Q: What does r2SCAN on HSE06 geometries give for the O–O complex (O_C–O_C) in 4H-silicon carbide (4H host, -1 charge state, spin-1/2 center on two hexagonal C sites, symmetry close to C1)?
A: The summed spin population Σρ(C) is 0.28 electrons, the summed spin population Σρ(O) is 0.03 electrons and the summed spin population Σρ(Si) is 0.69 electrons.